Calculated properties

HSE06 gives In2Al2PSbAs2 in Pm an avg. distance from As to its 4 NNs of 2.566 Å and an avg. distance from Sb to its 4 NNs of 2.694 Å.
HSE06 gives Ba₃As₂P₄N₈O₆ in P1̄, #2 an avg. distance from As to its 4 NNs of 1.755 Å.
HSE06 gives Ga₆P₃Sb₂As in Cm, #8 an avg. distance from As to its 4 NNs of 2.467 Å and an avg. distance from Sb to its 4 NNs of 2.609 Å.
r²SCAN predicts that B5N3AsP in Amm2 has an avg. distance from As to its 4 NNs of 2.020 Å.
r²SCAN gives ZnPbAsSb in Cc, #9 an avg. distance from As to its 4 NNs of 2.603 Å.
r²SCAN gives ordered MgSb₀.₂₅As₁.₇₅ in P1, #1 an avg. distance from As to its 4 NNs of 2.555 Å.
r²SCAN predicts that In₂Ga₂PSbAs₂ in Pm, #6 has an avg. distance from As to its 4 NNs of 2.567 Å.
GGA-PBEsol predicts that Ga₂AsPSe₆Te₂ in P1, #1 has an avg. distance from As to its 4 NNs of 2.464 Å.
r²SCAN gives zircon-type yttrium orthoarsenate in I4₁/amd, #141 (remark: doubtful: two programs disagree under PBEsol) an avg. distance from As to its 4 NNs of 1.695 Å.
r²SCAN gives MgHgSn₂As₂P₂ in C2, #5 an avg. distance from As to its 4 NNs of 2.625 Å and an avg. distance from P to its 4 NNs of 2.547 Å.
HSE06 gives Zn₃In₃AsP₂Te₃ in Cm, #8 an avg. distance from As to its 4 NNs of 2.589 Å and an avg. distance from P to its 4 NNs of 2.514 Å.
GGA-PBEsol predicts that Au2SbAsS4 in P1 has an avg. distance from As to its 4 NNs of 2.443 Å.
r²SCAN predicts that Cu2Ge4SbAs5 in Cm has an avg. distance from As to its 4 NNs of 2.447 Å and an avg. distance from Sb to its 4 NNs of 2.552 Å.
r²SCAN gives InGa₂AlSb₃As in Amm2, #38 an avg. distance from As to its 4 NNs of 2.579 Å.
r²SCAN gives Mg₂Si₂PAs₃ in C2, #5 an avg. distance from As to its 4 NNs of 2.485 Å.
r²SCAN gives Cd₂GeSiAsP₃ in P1, #1 an avg. distance from As to its 4 NNs of 2.514 Å.
r²SCAN predicts that Ga₃AlSb₃As in Pm, #6 has an avg. distance from As to its 4 NNs of 2.515 Å and an avg. distance from Sb to its 4 NNs of 2.647 Å.
r²SCAN gives In₂Ga₂SbAs₃ in C2, #5 an avg. distance from As to its 4 NNs of 2.566 Å and an avg. distance from Sb to its 4 NNs of 2.708 Å.
GGA-PBEsol gives CdIn₂GeSbAs₃ in Cm, #8 an avg. distance from As to its 4 NNs of 2.599 Å and an avg. distance from Sb to its 4 NNs of 2.745 Å.
r²SCAN predicts that Cd₂Sn₂As₂PSb in C2, #5 has an avg. distance from As to its 4 NNs of 2.656 Å and an avg. distance from P to its 4 NNs of 2.555 Å.
GGA-PBEsol gives Ag₂Ge₂Si₂As₅P in P1, #1 an avg. distance from As to its 4 NNs of 2.458 Å.
HSE06 predicts that B₄AsP₃ in Cm, #8 has an avg. distance from As to its 4 NNs of 2.031 Å and an avg. distance from P to its 4 NNs of 1.971 Å.
r²SCAN gives InGaSbAs in Cc, #9 an avg. distance from As to its 4 NNs of 2.567 Å and an avg. distance from Sb to its 4 NNs of 2.734 Å.
HSE06 predicts that GaAl₃As₂PSb in Pm, #6 has an avg. distance from As to its 4 NNs of 2.481 Å and an avg. distance from P to its 4 NNs of 2.423 Å.